a-GaZnO (Ga:Zn = 2:1), O atom (bonded to 2 Ga and 1 Zn; 3.90 Å from the defect) at interstitial H (charge -1; as a hydroxyl; nearest metals Ga at 2.4 Å, Ga at 2.4 Å, Ga at 2.6 Å, Ga at 2.9 Å and Ga at 3.0 Å) | LAK on r2SCAN geometries (remark: such values missed their lab check; a learned potential made the glass; metals trap two of the electrons; includes a lasting rearrangement of the glass) | ¹⁷O quadrupolar coupling constant C_Q 5.45 MHz
a-GaZnO (Ga:Zn = 1:5), O atom (bonded to 1 Ga and 3 Zn at 1.85 to 2.24 Å), defect-free, quenched sample 3 | r2SCAN with semicore states (remark: such values missed their lab check; a learned potential made the glass) | ¹⁷O quadrupolar coupling constant C_Q 3.46 MHz
a-InZnO (In:Zn = 2:1), O atom (bonded to 3 In and 1 Zn; 3.06 Å from the defect) at interstitial H (charge -1; as H on metal; nearest metals In at 1.9 Å, In at 2.0 Å, In at 2.2 Å, In at 3.0 Å and Zn at 3.3 Å) | r2SCAN (remark: such values missed their lab check; a learned potential made the glass; usually not the lowest form at this charge; includes a lasting rearrangement of the glass; the sign means little, as η is near 1) | ¹⁷O quadrupolar coupling constant C_Q -3.06 MHz | EFG asymmetry parameter η 0.92
amorphous 2:1:1 indium-gallium-zinc oxide, O atom (bonded to 3 In; 2.98 Å from the defect) at an O vacancy with one H 2.6 Å away (charge -1; as H on metal; the missing O was bonded to 3 In; the metals nearest to the vacant site are In at 1.7 Å, In at 1.8 Å, In at 2.3 Å, In at 3.1 Å and Ga at 3.4 Å) | LAK on r2SCAN geometries (remark: such values missed their lab check; a learned potential made the glass; it may ionize in a larger cell; metals trap two of the electrons, and in HSE06 such forms are almost never as stable as charge +1) | ¹⁷O quadrupolar coupling constant C_Q 4.16 MHz
amorphous In-Ga-Zn oxide (In:Ga:Zn = 3:2:1), O atom (bonded to 1 In and 2 Ga; to 2 In and 2 Ga without the defect; 3.04 Å from the defect) at an O vacancy holding one H (charge -1; as H on metal; the missing O was bonded to 1 In, 1 Ga and 1 Zn; nearest metals In at 1.7 Å, Ga at 1.8 Å, Ga at 2.7 Å, Ga at 3.1 Å and In at 3.7 Å) | r2SCAN (remark: such values missed their lab check; a learned potential made the glass; metals trap two of the electrons, and in HSE06 such forms are almost never as stable as charge +1; includes a lasting rearrangement of the glass) | ¹⁷O quadrupolar coupling constant C_Q 4.83 MHz | EFG asymmetry parameter η 0.38
amorphous 3:1:1 indium-gallium-zinc oxide, O atom (bonded to 3 In and 1 Zn; 3.09 Å from the defect) at an O vacancy holding one H (charge +1; as H on metal; the missing O was bonded to 3 In and 1 Zn; nearest metals In at 2.1 Å, In at 2.2 Å, Zn at 2.6 Å, In at 2.7 Å and Zn at 2.9 Å) | HSE06 on r2SCAN geometries (remark: such values missed their lab check; a learned potential made the glass) | ¹⁷O quadrupolar coupling constant C_Q 1.46 MHz
a-GaZnO (Ga:Zn = 5:1), O atom (bonded to 3 Ga and 1 Zn; 3.76 Å from the defect) at an O vacancy (charge +2; the missing O was bonded to 3 Ga; nearest metals Ga at 2.2 Å, Ga at 2.4 Å, Ga at 2.5 Å, Ga at 2.5 Å and Ga at 2.8 Å) | HSE06 on r2SCAN geometries (remark: such values missed their lab check; a learned potential made the glass; includes a lasting rearrangement of the glass) | ¹⁷O quadrupolar coupling constant C_Q 3.65 MHz
a-InGaO (In:Ga = 3:1), O atom (bonded to 2 In and 2 Ga; 2.93 Å from the defect) at an O vacancy with one H 2.6 Å away (charge -1; as H on metal; the missing O was bonded to 3 In; the metals nearest to the vacant site are In at 1.6 Å, In at 2.2 Å, In at 2.5 Å, In at 2.8 Å and Ga at 3.0 Å) | HSE06 on r2SCAN geometries (remark: such values missed their lab check; a learned potential made the glass; it may ionize in a larger cell; metals trap two of the electrons, and in HSE06 such forms are almost never as stable as charge +1) | ¹⁷O quadrupolar coupling constant C_Q 3.35 MHz
amorphous 5:1:6 indium-gallium-zinc oxide, O atom (bonded to 2 In and 1 Zn; 2.61 Å from the defect) at an O vacancy with one H 2.7 Å away (charge -1; as H on metal; the missing O was bonded to 1 In, 1 Ga and 1 Zn; the metals nearest to the vacant site are Ga at 1.6 Å, Zn at 1.7 Å, In at 2.3 Å, Zn at 3.2 Å and Zn at 3.7 Å) | HSE06 on r2SCAN geometries (remark: such values missed their lab check; a learned potential made the glass; it may ionize in a larger cell; metals trap two of the electrons, and in HSE06 such forms are almost never as stable as charge +1) | ¹⁷O quadrupolar coupling constant C_Q 1.98 MHz
amorphous 1:3:6 indium-gallium-zinc oxide, O atom (bonded to 4 Zn; 2.93 Å from the defect) at an O vacancy with one H 2.9 Å away (charge -1; as H on metal; the missing O was bonded to 1 Ga and 2 Zn; the metals nearest to the vacant site are Ga at 1.5 Å, Zn at 1.7 Å, Zn at 1.8 Å, Zn at 2.7 Å and Ga at 3.3 Å) | HSE06 on r2SCAN geometries (remark: such values missed their lab check; a learned potential made the glass; metals trap two of the electrons, and in HSE06 such forms are almost never as stable as charge +1) | ¹⁷O quadrupolar coupling constant C_Q 2.46 MHz
amorphous 1:4:1 indium-gallium-zinc oxide, O atom (neighbours Ga at 1.89 Å (which has 5 O), Ga at 1.97 Å (5 O), Zn at 2.03 Å (4 O), In at 2.29 Å (5 O); 3.65 Å from the defect) at interstitial H (charge -1; as H on metal; nearest metals Ga at 1.8 Å, In at 1.9 Å, Ga at 2.2 Å, Ga at 3.2 Å and Ga at 3.3 Å) | LAK on r2SCAN geometries (remark: such values missed their lab check; a learned potential made the glass; usually not the lowest form at this charge; includes a lasting rearrangement of the glass) | ¹⁷O quadrupolar coupling constant C_Q 2.53 MHz | EFG asymmetry parameter η 0.52
a-InZnO (In:Zn = 1:3), O atom (bonded to 1 In and 3 Zn; 3.38 Å from the defect) at an O vacancy holding one H (charge -1; as H on metal; the missing O was bonded to 1 In and 3 Zn; nearest metals In at 1.5 Å, Zn at 1.8 Å, Zn at 1.9 Å, Zn at 2.2 Å and In at 3.3 Å) | LAK on r2SCAN geometries (remark: such values missed their lab check; a learned potential made the glass; it may ionize in a larger cell; metals trap two of the electrons, and in HSE06 such forms are almost never as stable as charge +1; the sign means little, as η is near 1) | ¹⁷O quadrupolar coupling constant C_Q 2.54 MHz
amorphous In-Zn oxide (In:Zn = 1:1), O atom (bonded to 3 In and 1 Zn; 3.44 Å from the defect) at an O vacancy (charge +2; the missing O was bonded to 4 In; nearest metals In at 2.2 Å, In at 2.3 Å, In at 2.4 Å, In at 2.8 Å and Zn at 3.2 Å) | HSE06 on r2SCAN geometries (remark: such values missed their lab check; a learned potential made the glass; the sign means little, as η is near 1) | ¹⁷O quadrupolar coupling constant C_Q 2.26 MHz
amorphous 4:1:1 indium-gallium-zinc oxide, O atom (bonded to 2 In and 1 Ga; 3.18 Å from the defect) at interstitial H (charge -1; as H on metal; nearest metals In at 1.8 Å, In at 3.1 Å, In at 3.4 Å, In at 3.5 Å and In at 3.5 Å) | HSE06 on r2SCAN geometries (remark: such values missed their lab check; a learned potential made the glass; usually not the lowest form at this charge; the sign means little, as η is near 1) | ¹⁷O quadrupolar coupling constant C_Q 2.41 MHz
Ga2O3 in the amorphous phase, O atom (bonded to 3 Ga; 3.72 Å from the defect) at interstitial H (charge +1; as a hydroxyl; nearest metals Ga at 2.4 Å, Ga at 2.7 Å, Ga at 3.1 Å, Ga at 3.3 Å and Ga at 3.3 Å) | LAK on r2SCAN geometries (remark: such values missed their lab check; a learned potential made the glass) | ¹⁷O quadrupolar coupling constant C_Q 5.13 MHz
a-InGaO (In:Ga = 1:2), O atom (bonded to 3 In and 1 Ga; 2.80 Å from the defect) at an O vacancy (charge +2; the missing O was bonded to 2 In and 2 Ga; nearest metals In at 2.0 Å, Ga at 2.3 Å, Ga at 2.4 Å, In at 2.5 Å and In at 3.5 Å) | LAK on r2SCAN geometries (remark: such values missed their lab check; a learned potential made the glass) | ¹⁷O quadrupolar coupling constant C_Q 2.28 MHz